| Compound | Symmetry | Functional | Remark | Result |
|---|---|---|---|---|
| SrLiBi | I41md | r2SCAN+D3(BJ) | - | directional harmonic mean hole mass ⟨1/mh*⟩⁻¹ 0.648 m_e |
| RbKP2F8 | C2 | AM05 | doubtful | directional harmonic mean hole mass ⟨1/mh*⟩⁻¹ 6.307 m_e |
| lanthanum gold indium oxide LaAu2InO4 | P-3m1 | r2SCAN+D3(BJ)-ATM | doubtful | directional harmonic mean hole mass ⟨1/mh*⟩⁻¹ 0.728 m_e |
| Li3Zr3PdPt2Ga3 | Imm2 | r2SCAN | doubtful | directional harmonic mean hole mass ⟨1/mh*⟩⁻¹ 0.776 m_e |
| BaSnN2 | I-42d | r2SCAN | - | directional harmonic mean hole mass ⟨1/mh*⟩⁻¹ 1.353 m_e |
| NaGeP | P3m1 | r2SCAN | - | directional harmonic mean hole mass ⟨1/mh*⟩⁻¹ 0.466 m_e |
| Ca6Se3Te2S | C2/m | mBJ | - | directional harmonic mean hole mass ⟨1/mh*⟩⁻¹ 0.508 m_e |
| HgPb2I2Cl2 | Cm | r2SCAN+rVV10+SOC | - | directional harmonic mean hole mass ⟨1/mh*⟩⁻¹ 0.470 m_e |
| LiICl2 | R-3m | LDA (VWN) | doubtful | directional harmonic mean hole mass ⟨1/mh*⟩⁻¹ 2.104 m_e |
| yttrium rhodium telluride YRhTe | F-43m | PBEsol | - | directional harmonic mean hole mass ⟨1/mh*⟩⁻¹ 0.151 m_e; arithmetic mean of the Voigt and Reuss shear moduli 50.28 GPa; E_VRH 130.9 GPa; stiffness matrix element C11 183.4 GPa; stiffness matrix element C12 73.41 GPa |
| Cs4ZnAsP | R3m | mBJ | - | directional harmonic mean hole mass ⟨1/mh*⟩⁻¹ 1.651 m_e |
| cesium rubidium potassium iodide CsRb2KI4 | Cmmm | HSE06 | - | directional harmonic mean hole mass ⟨1/mh*⟩⁻¹ 1.225 m_e; arithmetic mean of the Voigt and Reuss shear moduli 5.01 GPa; E_VRH 12.86 GPa; maximum zone-centre phonon frequency ω_max of the modelled cell 98.61 cm^-1; ΔE_mix vs. Cmmm Rb3KI4 and Cmmm Cs3KI4 -0.753 meV per atom; Voigt-Reuss-Hill Poisson ratio ν_VRH 0.282 |
| lutetium copper oxide LuCuO2 | P6_3/mmc | PBEsol | - | directional harmonic mean hole mass ⟨1/mh*⟩⁻¹ 1.387 m_e; arithmetic mean of the Voigt and Reuss shear moduli 37.65 GPa; E_VRH 103.3 GPa; stiffness matrix element C11 197.0 GPa; stiffness matrix element C12 68.38 GPa |
| Cs4OBrI | I4mm | r2SCAN+D3(BJ)-ATM | doubtful | directional harmonic mean hole mass ⟨1/mh*⟩⁻¹ 1.087 m_e |
| RbCu3SSe | P3m1 | PBEsol | - | directional harmonic mean hole mass ⟨1/mh*⟩⁻¹ 0.561 m_e; arithmetic mean of the Voigt and Reuss shear moduli 10.77 GPa; E_VRH 27.12 GPa; stiffness matrix element C11 43.16 GPa; stiffness matrix element C12 13.63 GPa |
| calcium tantalum niobium oxide Ca2TaNbO7 | Cm | r2SCAN+D3(BJ) | - | directional harmonic mean hole mass ⟨1/mh*⟩⁻¹ 1.845 m_e; maximum zone-centre phonon frequency ω_max of the modelled cell 899.1 cm^-1; ΔE_mix vs. C2/m Ca2Nb2O7 and C2/m Ca2Ta2O7 0.012 meV per atom |